Calculated properties

According to r²SCAN+rVV10, the band of the Hf-N stretch of N bonded to two C and Hf (mixed with the rock of CH3 bonded to C; skeletal bend at N bonded to two C and Hf; 3 modes per cell) at the reacting site after the step Si-H* + Hf(NEtMe)4 → Si-Hf(NEtMe)3* + HNEtMe on Si(100)-(2×1), with one H on each dimer atom (1.2 nm² cell) (remark: the product may have lower forms) has an intensity-weighted centroid of the harmonic frequencies of 580 cm⁻¹ and a harmonic frequency with H replaced by D of 504 cm⁻¹. At the rev-vdW-DF2//r²SCAN+rVV10 level, the reaction LiCl* → Li vacancy + LiCl(g) at a top Li atom (originally bonded to 5 F) on (100) LiF surface (surface unit cell of 1.18 nm²) (remark: not checked against measurements) shows an E_des of the etch product of 3.15 eV. According to optB88-vdW//rev-vdW-DF2, the reaction W((CH3)3CN)2(N(CH3)2)2* → W((CH3)3CN)2(CH3NCH2)(N(CH3)2)* + H* on Si-terminated tetragonal WSi2(112) (remark: the same calculation in rev-vdW-DF2 missed its lab check) has an activation energy from the adsorbed reactant of 1.84 eV and an energy of the activated complex relative to the reactant in the gas phase of -1.08 eV. According to ωB97X-D3(BJ), the gas-phase reaction HfCpCl3 + SiH3NHSiH3 → Hf(N(SiH3)2)Cl3 + CpH (second reactant: a molecular model of an imide bridge; surface modeled: silicon nitride) has a newly formed Hf–N bond distance in product 1 of 2.01 angstrom, a Mayer bond order of the new Hf-N bond in the first product of 1.04, a Hf Hirshfeld charge (first product) of 0.66 e, a H-C bond length in the second product (bond formed by the reaction) of 1.11 angstrom and a Mayer bond order of the new H-C bond in the second product of 0.92. According to rev-vdW-DF2, cyclo[C(CH2CH3)(O)CHCHCHCH](ad) → C5H4Et(ad) + O(ad) on ruthenium (10-15) has a C-O bond length in the transition state (breaking bond) of 1.82 angstrom, an imaginary frequency of the transition state (magnitude, rigid slab) of 313 cm⁻¹, a transition-state net Bader charge of the adsorbate of -0.91 e and a ZPE correction to the forward barrier of -0.05 eV. According to HSE06 on r²SCAN geometries, an O atom (bonded to 2 In and 1 Ga; 2.65 Å from the defect) at interstitial H (charge -1; as H on metal; nearest metals Ga at 1.8 Å, In at 2.0 Å, In at 2.7 Å, In at 3.1 Å and In at 3.4 Å) in amorphous InGaO_x (In/Ga = 1/1) (remark: such values missed their lab check; a learned potential made the glass; usually not the lowest form at this charge; includes a lasting rearrangement of the glass) has a ¹⁷O quadrupole coupling constant (C_Q) of -3.08 MHz. According to LAK on r²SCAN geometries, an O atom (bonded to 1 In and 3 Zn; 2.78 Å from the defect) at an O vacancy holding two H (charge 0; as two H on metals; the missing O was bonded to 3 In; nearest metals In at 2.0 Å, In at 2.4 Å, In at 2.5 Å, In at 2.6 Å and In at 3.1 Å) in amorphous In-Ga-Zn-O (In:Ga:Zn = 5:1:6) (remark: such values missed their lab check; a learned potential made the glass; includes a lasting rearrangement of the glass) has a ¹⁷O quadrupole coupling constant (C_Q) of -1.93 MHz. At the LAK on r²SCAN geometries level, a Ga atom (with a share of the trapped electrons; neighbours O at 1.90, 1.95 and 2.02 Å; nearest metal Ga at 2.48 Å; 2.84 Å from the defect) at interstitial H (charge -1; as a hydroxyl; nearest metals Ga at 2.5 Å, Ga at 2.6 Å, Ga at 2.6 Å, Ga at 2.7 Å and Ga at 2.8 Å) in amorphous GaZnO_x (Ga/Zn = 5/1) (remark: such values missed their lab check; a learned potential made the glass; metals trap two of the electrons, and in HSE06 such forms are almost never as stable as charge +1) shows a C_Q(⁷¹Ga) of -36.8 MHz and an EFG tensor asymmetry of 0.54. At the r²SCAN+rVV10 level, an unsupported 5-cation-layer ZrO2 (-111) slab cleaved from the monoclinic P21/c phase (1 O replaced by 2 F apiece on each surface per 44 Å² cell) (remark: not checked against measurements) shows a mean bond distance for surface fluorine with 1 nearest-neighbour cation of 2.07 angstrom, a mean QTAIM charge of surface fluorine bonded to 1 cation of -0.78 e, a mean bond distance from surface F to its 2 nearest-neighbor cations of 2.15 angstrom, a mean net Bader charge of surface F coordinated to 2 metal atoms of -0.77 e, a mean bond distance from surface O to its 3 nearest-neighbor cations of 2.14 angstrom and a mean net Bader charge of surface O coordinated to 3 metal atoms of -1.31 e. According to rev-vdW-DF2//r²SCAN+rVV10, H2O adsorbed on a full inhibitor layer of butanethiol (bound by BuSH + OH* → C4H9S* + H2O; 5.6 per nm²) on Cu2O(100) slab with 5.6 bridge-bonded OH per nm² (native Cu oxide model) (1.43 nm² surface unit cell) (remark: r2SCAN+rVV10 missed its lab check on layers' densities and losses) has a non-dissociative adsorption energy (negative if bound) of -0.12 eV. According to transition-state theory on rev-vdW-DF2//r²SCAN+rVV10, the reaction nPrCOOH → C4H7O2* + H* (by O-H scission; nPrCOOH = butanoic acid) on amorphous Al2O3 with 7.2 OH per nm² (1.11 nm² cell, gas at 10 Pa) (remark: this method missed its lab check on sticking probabilities; one patch of a glass that a learned potential made; the slab has a lower form; with estimated vibrations) has a base-10 logarithm of the unimolecular rate constant from the adsorbed state in s⁻¹ at 250 °C of 10.6. According to scalar-relativistic r²SCAN, a pair of neutral Cl and Sn atoms in vacuum (μ < 0 if Sn is δ−, lowest-energy electronic solution found) has a dipole moment μ at an interatomic distance of 1.2 Å of -2.17 D, a dipole moment μ at an interatomic distance of 1.3 Å of -2.46 D, a dipole moment μ at an interatomic distance of 1.4 Å of -2.52 D, a dipole moment μ at an interatomic distance of 1.5 Å of -2.36 D, a dipole moment μ at an interatomic distance of 1.6 Å of -2.05 D and a dipole moment μ at an interatomic distance of 1.8 Å of -1.11 D. According to transition-state theory on PBE0-D3(BJ) on r²SCAN+rVV10 geometries, one Ar atom in Ta2O5 (amorphous) (remark: not checked against measurements; a learned potential made the glass; uncertain by an order of magnitude or more; a real film may be far more permeable; in some cells one of the path's saddles is unconfirmed, so the barrier may be too low) has a common logarithm of the infinite-dilution permeability in mol m⁻¹ s⁻¹ Pa⁻¹ at T = 25 °C (median of 5 supercells) of -71.1, a common logarithm of the infinite-dilution permeability in mol m⁻¹ s⁻¹ Pa⁻¹ at T = 200 °C (median of 5 supercells) of -50.1 and a common logarithm of the infinite-dilution permeability in mol m⁻¹ s⁻¹ Pa⁻¹ at T = 400 °C (median of 5 supercells) of -39.5. According to DFT-LDA, Zr-doped BaTiO3 perovskite (7 Zr replacing Ti per 8 f.u.) (one stress-free SQS supercell, R-3 symmetry, apc ≤ bpc ≤ cpc) (remark: not checked against measurements) has a cell parameter a of 4.121 angstrom, a b-axis length of 4.121 angstrom, a cell parameter along the c axis of 4.121 angstrom, a volume per formula unit of 70.00 Å3, an average cation–anion–cation bond angle between linked octahedra of 171.7 ° and a maximum deviation of the cell angles from 90° of 0.1 °. According to detailed balance with unit sticking on r²SCAN+rVV10//rev-vdW-DF2, MeCpH adsorbed on Sc/Si-terminated ScSi(010) (axes c < a < b) (MeCpH: 1-methylcyclopentadiene) (remark: the same calculation in rev-vdW-DF2 missed its lab check on binding energies) has a log10 of the desorption rate constant in s⁻¹ at 200 °C of 1.5, a log10 of the desorption rate constant in s⁻¹ at 300 °C of 4.3 and a log10 of the desorption rate constant in s⁻¹ at 400 °C of 6.3. According to ωB97X-D3(BJ), the gas-phase oxidative-addition TS for Pt(CH3)2 + CH3OH → PtH(CH3O)(CH3)2 (singlet-state reaction) has an imaginary frequency ν‡ (absolute value) of 919 cm⁻¹ and a sum of Hirshfeld charges on the atoms of the first reactant of 0.21 e. At the scalar-relativistic PBE0 level, a pair of neutral Si and Xe atoms in vacuum (zero of energy at infinitely separated atoms, lowest electronic state obtained) (remark: not checked against measurements) shows an interaction potential at an internuclear distance of 2 Å of 3.564 eV, an interaction potential at an internuclear distance of 2.2 Å of 1.462 eV, an interaction potential at an internuclear distance of 2.4 Å of 0.486 eV, an interaction potential at an internuclear distance of 2.6 Å of 0.056 eV and an interaction potential at an internuclear distance of 2.8 Å of -0.110 eV. At the a collision-limit estimate on CCSD(T)//PBE0-D3(BJ) with Lindemann falloff level, the gas-phase reaction CH2CHCHCHCCH → CH2CCHCHCCH + H (remark: not checked against measurements) shows a log₁₀ kub (s⁻¹), upper bound at T = 300 °C and p(N2) = 100 Pa of -20.0. According to r²SCAN+rVV10, fluorinated m-HfO2 (001) surface, bridging F density 7.6 nm⁻², following replacement of 1.9 O nm⁻² at 2 F per O (surface unit cell of 1.05 nm²) (remark: from a provisional projection; the starting surface has a lower form) has a bond-averaged F-Hf ICOHP for added F atoms with Hf coordination number 2 of -4.41 eV and a ⟨ICOBI⟩(F–Hf), added F, CN_Hf = 2 of 0.45. At the DD-PBE0 on HSE06 geometries level, the vacancy–H complex (V_N–H_i) in sinoite (Si2N2O) (charge +1, spin 1/2, about C1 symmetry, nucleus: O with 2 Si at 1.60 to 1.66 Å, 1.6 Å from the atom with the most spin) (remark: this charge is never the stable one) shows an isotropic ¹⁷O hyperfine constant A_iso of -53.9 MHz, an anisotropic ¹⁷O hyperfine coupling constant b (A∥ = a + 2b) of -4.71 MHz, a ¹⁷O nuclear quadrupole coupling e²Qq/h of -5.57 MHz and a net spin within the atom's Voronoi cell of 0.035 electrons. At the ωB97X-D3(BJ) level, gaseous Ir(CO)2(NO)⁺ (doublet, cation of: dicarbonyl(nitrosyl)iridium) shows a zero-point vibrational energy of 0.653 eV, a lowest harmonic vibrational frequency of 46 cm⁻¹ and a maximum harmonic vibrational wavenumber of 2300 cm⁻¹. At the optB88-vdW//rev-vdW-DF2 level, the reaction Sc(Me-amd)Cp2* → Sc(CH3NC(CH3)NCH2)Cp2* + H* on Al/Sc-terminated Al3Sc(111) (Me-amd: N,N'-dimethylacetamidinate) (remark: the same calculation in rev-vdW-DF2 missed its lab check) shows an activation energy from the adsorbed reactant of 1.22 eV and an energy of the activated complex relative to the reactant in the gas phase of -0.10 eV. At the PBE0-D3(BJ) level, the gas-phase reaction TaCp(CO)4 → Ta(CO)4 + Cp (remark: not checked against measurements) shows a molar enthalpy of reaction at 298 K of 505.2 kJ mol⁻¹ and a ΔS_rxn (298 K, 1 bar) of 208 J/(mol K). According to DD-RSH-CAM, B incorporated on the In sublattice in InN (remark: this charge state isn't settled) has a B–N nearest-neighbour bond length for charge +4 of 1.46 angstrom, a displacement of B from the lattice site in charge state +4 of 0.70 angstrom, a B–N nearest-neighbour bond length for charge +3 of 1.44 angstrom, a displacement of B from the lattice site in charge state +3 of 0.81 angstrom, a B–N nearest-neighbour bond length for charge +1 of 1.53 angstrom and a displacement of B from the lattice site in charge state +1 of 0.62 angstrom. At the B3LYP-D4/C-PCM level, the first transition state in the aqueous cleavage of the Zr-O bond of Zr(OH)3-OZr(OH)3 (a cluster model of ZrO2) by HF2⁻ with NH4⁺ (3 further explicit waters, etchant at 1 mol/L, its parts already together, a path on which the metal first binds the new group; at this point: Zr-F forms) shows a Zr(central)–O(leaving) bond length of 1.953 angstrom, an imaginary frequency (absolute value) of 109 cm⁻¹, an interatomic distance r(Zr-F) for the developing bond of 2.920 angstrom and an angle between the forming bond and the leaving-group bond of 80 °. At the rev-vdW-DF2//r²SCAN+rVV10 level, the reaction Ti* + 4 CH3OH(g) → Ti vacancy holding 4 H + Ti(OCH3)4(g) at a top Ti atom (originally bonded to 5 O) on bare (110) surface of rutile TiO2 (surface unit cell of 1.15 nm²) (remark: r2SCAN+rVV10 missed its lab check on which materials etch; sensitive to the slab's thickness) shows an overall reaction energy, normalized per atom removed of -0.92 eV. At the PBEsol + dilute-defect thermodynamics level, interstitial Ti in orthorhombic TiAl2 (space group Cmmm, orthorhombic) (hollow-site interstitial rather than dumbbell, minimum-energy such site found, lattice a < b) (remark: not checked against measurements) shows an Arrhenius formation energy at 300 °C at exact stoichiometry of 4.22 eV, an Arrhenius formation energy at 300 °C in Al-rich material (0.2 at.% excess Al) of 4.97 eV and an Arrhenius formation energy at 300 °C in Ti-rich material (0.2 at.% excess Ti) of 3.48 eV. At the optB88-vdW//rev-vdW-DF2 level, SiBr3I adsorbed on Si-terminated TaSi2(10-12) (remark: the same calculation in rev-vdW-DF2 missed its lab check on binding energies) shows an adsorption free energy in the harmonic approximation at 200 °C and 10 Pa of 0.69 eV, an adsorption free energy in the harmonic approximation at 300 °C and 10 Pa of 0.95 eV and an adsorption free energy in the harmonic approximation at 400 °C and 10 Pa of 1.21 eV. According to r2SCAN meta-GGA, B incorporated on the Be sublattice in wurtzite BeO (space group P6_3mc, hexagonal) (in the q = +1 charge state) has a mean Bader charge on 4 O atoms at 1.5 Å from the defect centre of -1.69 e and a mean Bader charge on 11 Be atoms at 2.7 Å from the defect centre of 1.72 e. At the HSE06-D3(BJ)//r²SCAN+rVV10 level, the reaction SiH2Cl* + H* → SiH2* + HCl(g) (elimination from an adsorbed fragment; the group's Cl leaves with the other site's H) at two bonded surface atoms (Ge-SiH2Cl and Ge-H) on otherwise hydrogen-covered germanium (110) surface (surface cell area 1.36 nm²) (remark: not checked against measurements; other bonds change too) shows a backward barrier from the adsorbed products of 0.14 eV and an overall energy barrier including desorption (largest rise from any state to a later one) of 2.50 eV. At the rev-vdW-DF2 level, Ru(C6H6)(chd) adsorbed on Ru/Si-terminated CsCl-type RuSi(110) (chd: 1,3-cyclohexadiene) shows a minimum adsorbate–surface C–Ru distance of 2.41 angstrom, a minimum adsorbate–surface H–Ru distance of 1.95 angstrom, a longest ruthenium-carbon bond length in the adsorbate of 2.27 angstrom, a max. C-C bond length (adsorbate) of 1.54 angstrom and a C-H bond length of the adsorbed species of 1.14 angstrom. According to CCSD(T)//PBE0-D3(BJ), the gas-phase reaction [ZnF2]2 → 2 ZnF2 (remark: not checked against measurements) has a ΔH_diss at 298 K of 141.9 kJ mol⁻¹.